At the AM05 level, F3 K1 Li2 (Immm, orthorhombic) shows a hole effective mass (harmonic mean over directions) of 2.342 m₀, an isotropic shear modulus μ (Hill approximation) of 30.35 GPa, a modulus of elasticity (Hill average) of 76.34 GPa, a Voigt-Reuss-Hill Poisson ratio ν_VRH of 0.258 and a polycrystalline longitudinal sound velocity of 6.004 km/s.

According to GGA-PBEsol, MgTiO3 (Cmc21) has a hole effective mass (harmonic mean over directions) of 1.637 m₀, an isotropic shear modulus μ (Hill approximation) of 98.96 GPa, a modulus of elasticity (Hill average) of 247.5 GPa, a Voigt-Reuss-Hill Poisson ratio ν_VRH of 0.251 and a polycrystalline longitudinal sound velocity of 8.748 km/s. In experiments on MgTiO3 (ilmenite structure, R-3), the longitudinal speed of sound is 8.38 km/s (polycrystal).